[HSE06 hybrid DFT] α-Al2O3 (space group R-3c), Nb on Al's site, charge -1, spin 3/2, about C3 symmetry, nucleus: Al with 6 O at 1.81 to 1.98 Å, 3.55 Å from the atom with the most spin, mean of 3 alike (remark: the isotropic part lacks core polarization): aluminum-27 A-tensor principal value closest to zero = 5.94 MHz, aluminum-27 A-tensor principal value ranked second by magnitude = 6.05 MHz, principal ²⁷Al hyperfine coupling of largest magnitude = 7.70 MHz
[DD-r²SCAN] ordered Hf₀.₅Zr₀.₅O₂ (space group Pc), point defect V_Hf, spin state with total moment 1 μB for defect charge -1 and 0 μB for defect charge -2 (remark: the host also self-traps holes; from an extrapolated curve; such barriers missed their lab check, and real ones can be far lower): classical hole-capture energy barrier from the crossing of the configuration-coordinate curves, initial charge -2 = 0.10 eV
[DFT (PBEsol)] titanium silicide (TiSi₂) (space group Fddd), random substitution of silicon by sulfur, c = 11.9/100 per lattice site, or 18% relative to Si sites only: shortest S–S distance = 2.68 Å, shortest S–Ti distance = 2.40 Å, shortest S–Si distance = 2.36 Å, shortest Ti–Ti distance = 2.98 Å, shortest Ti–Si distance = 2.48 Å, shortest Si–Si distance = 2.39 Å
[r2SCAN meta-GGA] amorphous In-Ga-Zn oxide (In:Ga:Zn = 5:1:6), O atom (bonded to 2 In and 1 Zn; 2.63 Å from the defect) at interstitial H (charge -1; as a hydroxyl; nearest metals Zn at 2.5 Å, Zn at 2.6 Å, Ga at 2.7 Å, In at 2.7 Å and In at 2.8 Å) (remark: such values missed their lab check; a learned potential made the glass; it may ionize in a larger cell; metals trap two of the electrons, and in HSE06 such forms are almost never as stable as charge +1; includes a lasting rearrangement of the glass): NQCC C_Q for ¹⁷O = 4.72 MHz, EFG tensor asymmetry = 0.33
[r2SCAN meta-GGA] initially clean Si(100)-p(2×2) (asymmetric dimers) with 1.7 Br/nm² added, recoil ejection of SiBr from the surface, outward momentum normal to the surface imparted to the entire SiBr moiety, attached via 3 Si–Si bonds with its Si lying 2.08 Å beneath the topmost atom, 1.18 nm² simulation cell, 0 K (remark: this method missed its lab check on differences between elements' cohesive energies): energy required to fully detach neutral SiBr without re-optimisation of either fragment = 6.00 eV
[transition-state theory on HSE06-D3(BJ)//r²SCAN+rVV10 with a ωB97M-V cluster correction] α-cristobalite SiO₂(101) surface with 4.9 single silanol groups/nm², reaction O-Ge(OMe)3* + H2O → O-Ge(OH)(OMe)2* + MeOH (co-reactant's ligand exchange; following O-H* + Ge(OMe)4 → O-Ge(OMe)3* + MeOH; the grafted Ge is bonded to one O of the surface), periodic cell with a 1.63 nm² cross section (remark: r2SCAN+rVV10 missed its lab check on barriers; a higher saddle may lie on the way; this method's largest rise lies between other states): log10 of the gas-surface reaction rate per available site (s⁻¹) at a reactant partial pressure of 1 Torr and 100 °C = -0.2, log10 of the gas-surface reaction rate per available site (s⁻¹) at a reactant partial pressure of 1 Torr and 200 °C = 0.3, log10 of the gas-surface reaction rate per available site (s⁻¹) at a reactant partial pressure of 1 Torr and 300 °C = 0.6, log10 of the gas-surface reaction rate per available site (s⁻¹) at a reactant partial pressure of 1 Torr and 400 °C = 0.9, log10 of the rate constant (s⁻¹) for reaction from the adsorbed state at 100 °C = 1.6, log10 of the rate constant (s⁻¹) for reaction from the adsorbed state at 200 °C = 4.0
[r²SCAN+rVV10] Sn adatom on Cu(100): exchange-reaction energy with a surface atom = 0.369 eV
[r²SCAN on HSE06 geometries] o-HfO₂ (space group Pca2₁), C_O–La_Hf complex, charge 0, spin 1/2, on the O site with 4 Hf at a mean 2.18 Å, about C1 symmetry, nucleus: Hf with 6 O at 2.05 to 2.17 Å and 1 C at 2.57 Å, 2.57 Å from the atom with the most spin (remark: the electron may be partly the host's own): spin-up minus spin-down electron count in the atom's Voronoi cell = 0.066 electrons
[r2SCAN meta-GGA] amorphous In2O3, In atom (with a share of the trapped electrons; neighbours O at 2.16, 2.19, 2.24, 2.28 and 2.30 Å; nearest metal In at 3.06 Å; 2.09 Å from the defect) at an O vacancy with one H 2.8 Å away (charge -1; as H on metal; the missing O was bonded to 4 In; the metals nearest to the vacant site are In at 1.8 Å, In at 2.1 Å, In at 2.1 Å, In at 2.6 Å and In at 3.7 Å) (remark: not checked against measurements; a learned potential made the glass; it may ionize in a larger cell; metals trap two of the electrons, and in HSE06 such forms are almost never as stable as charge +1; without the cell's charged background, about 0.2 eV higher per unit of positive charge; with the core hole its sign may differ): initial-state contribution to the In 1s binding energy shift from the average over In atoms in the defect-free film = 0.59 eV, initial-state chemical shift of the In 1s XPS binding energy from the same atom's defect-free value = 0.33 eV
[TASK on r²SCAN geometries] rutile GeO₂ (P42/mnm) with a 1.04% Cl fraction on the O sublattice (7.5×10²⁰ cm⁻³), periodic charge-neutral doping, pristine r2SCAN lattice constants, SOC not included (remark: not checked against measurements): ratio of free-electron concentration to dopant concentration = 1
[ωB97M-V/C-PCM//B3LYP-D4 with no outer waters] the aqueous equilibrium [Pd(H2O)4]²⁺ + C10H12N2O8⁴⁻ ⇌ [Pd(C10H12N2O8)]²⁻ + 4 H2O, ligand, in any protonation state: ethylenediaminetetraacetate (remark: the same calculation in ωB97M-V/SMD missed its lab check): log K for binding at 25 °C = 69.7
[r2SCAN meta-GGA] amorphous GaZnO_x (Ga/Zn = 5/1), O atom (bonded to 1 Ga and 2 Zn at 1.81 to 1.96 Å), defect-free, melt-quenched sample 6 (remark: such values missed their lab check; a learned potential made the glass): NQCC C_Q for ¹⁷O = 5.33 MHz, EFG tensor asymmetry = 0.30
[r2SCAN meta-GGA] aluminum nitride (AlN) (space group F4̄3m), [111] tensile deformation with full transverse and shear relaxation: min. Al-N distance at max. stress (neighbors defined at zero strain) = 1.9 Å, largest separation of initially neighbouring aluminum and nitrogen atoms at the highest stress reached = 2.21 Å
[optB88-vdW//rev-vdW-DF2] the reaction SiH2Cl2* → SiH2Cl* + Cl* on Ni/Si-terminated NiSi(111) precovered with 6.9 Cl per nm², 1.16 nm² cell (remark: the same calculation in rev-vdW-DF2 missed its lab check on clean surfaces' barriers; the clean surface's value is doubtful; it binds differently on the clean surface): E_TS(covered) − E_TS(clean), both relative to the gas phase = 1.02 eV
[r²SCAN+rVV10] MFM capacitor at V = 0 (film: Pca21 ZrO₂ (111), both electrodes: Ru (0001)), 6 cation planes thick, hcp Ru strained to fit the film, abrupt single-domain model, polarization counted from cubic fluorite, with 1/2 O removed and 1/2 N added for each outermost cation at its top interface, polarized away from the top interface, at the interface that the polarization points toward (remark: not checked against measurements): interfacial separation (outermost film cations to first electrode plane) = 2.79 Å, out-of-plane buckling of the electrode's atomic layer adjacent to the film = 0.15 Å, σ_Bader (electrode half next to the interface) = -0.77 e/nm², avg. Bader charge, outermost film O = -1.28 e, maximum height of the film's O atoms above its outermost cation plane = 0.79 Å
[LAK on r²SCAN geometries] InGaZnO₄ in a low-density amorphous state at 5.53 g/cm³, Zn atom (bonded to 4 O; 3.74 Å from the defect) at an O vacancy with one H 2.6 Å away (charge -1; as H on metal; the missing O was bonded to 2 In and 1 Zn; the metals nearest to the vacant site are In at 1.5 Å, In at 1.9 Å, Zn at 3.3 Å, Zn at 3.4 Å and Zn at 3.5 Å) (remark: such values missed their lab check; a learned potential made the glass; the structure isn't a minimum in HSE06; metals trap two of the electrons, and in HSE06 such forms are almost never as stable as charge +1; the sign means little, as η is near 1): nuclear quadrupole coupling constant C_Q of ⁶⁷Zn = -17.9 MHz
[r2SCAN meta-GGA] additional C atom in a-TiN, ensemble average over cells, no zero-point contribution (remark: not checked against measurements; a site's energy may be too low, if the glass itself settled; a most stable site has a host atom moved to another place, and a lower one may have been missed; a learned potential made the glass): E_sol per atom at the most stable site, diamond reference = -0.71 eV
[rev-vdW-DF2//r²SCAN+rVV10] adsorbate-free InAs(110), etch step CF3I(g) → CF3 (on 1 In) + I (on 1 As) (CF3I breaking its C-I bond), lateral cell area of 1.57 nm² (remark: not checked against measurements): reaction barrier with respect to the adsorbed reactant = 0.83 eV, apparent activation barrier relative to the separated reactants = 0.29 eV, barrier height for the reverse reaction = 0.88 eV
[HSE06-D3(BJ)//r²SCAN+rVV10 with a ωB97M-V cluster correction] β-Si₃N₄(0001) with respective NH₂ and NH surface densities of 6.0 and 6.0 nm⁻², reaction N-H* + N-Ti(NMe2)3* → (N)2Ti(NMe2)2* + HNMe2 (later ligand exchange; following N-H* + Ti(NMe2)4 → N-Ti(NMe2)3* + HNMe2; the grafted Ti is bonded to one NH of the surface), periodic cell with a 1.50 nm² cross section (remark: not checked against measurements; may be largely strain): ΔE_rxn (to separated products) = 0.55 eV, ΔE_r to the adsorbed state, before desorption = 0.17 eV, energy change on desorption of the product molecule (adsorbed → gas) = 0.38 eV
[r2SCAN meta-GGA] 4H-SiC (space group P63mc), Al on Si's site next to Sc on Si's site, in its lowest form at each charge (remark: the spin is unsure; not checked against measurements): (-/0) CTL above the VBM = 0.16 eV, pressure coefficient of the (0/-1) charge transition level with respect to the valence band edge = 1 meV/GPa, d[E_C − ε(0/-1)]/dP = 1 meV/GPa
[rev-vdW-DF2] BH₃* → BH₂* + H* on Ru(0001) already carrying 11.8 × 10¹⁴ O adatoms/cm², simulation cell of 1.02 nm² in the surface plane (remark: not checked against measurements): ΔE_r (each adsorbed species calculated separately) = -0.06 eV
[optB88-vdW//rev-vdW-DF2] CH₃OH* → CH₂OH* + H* on Ir(111) already carrying 7.8 × 10¹⁴ Cl adatoms/cm², simulation cell of 1.03 nm² in the surface plane (remark: not checked against measurements; the layer rearranges into a higher form than its reference, and a lower one may exist; the search may have missed a lower arrangement of the layer): ΔE_r (each adsorbed species calculated separately) = 0.55 eV
[RPBE on rescaled rev-vdW-DF2 geometries] single Ir-for-Co substitution 4.3 Å under the mixed Co–Si termination of CoSi(100) (remark: the same calculation in rev-vdW-DF2 missed its lab check on pure metals; the clean slab may be magnetic): substitution energy ΔE_sub (Ir source: solid Ir, Co sink: bulk ferromagnetic Co) = 0.18 eV
[r2SCAN meta-GGA] In-Ga-Zn oxide (amorphous, 2:3:1 metal atomic ratio), Zn atom (bonded to 4 O; 3.90 Å from the defect) at interstitial H (charge -1; as a hydroxyl; nearest metals Ga at 2.4 Å, Ga at 2.5 Å, In at 2.6 Å, Ga at 2.8 Å and In at 3.2 Å) (remark: not checked against measurements; a learned potential made the glass; the structure isn't a minimum in HSE06; metals trap two of the electrons, and in HSE06 such forms are almost never as stable as charge +1; without the cell's charged background, about 0.2 eV higher per unit of positive charge; with the core hole its sign may differ): initial-state contribution to the Zn 1s binding energy shift from the average over Zn atoms in the defect-free film = -0.18 eV, initial-state chemical shift of the Zn 1s XPS binding energy from the same atom's defect-free value = -0.02 eV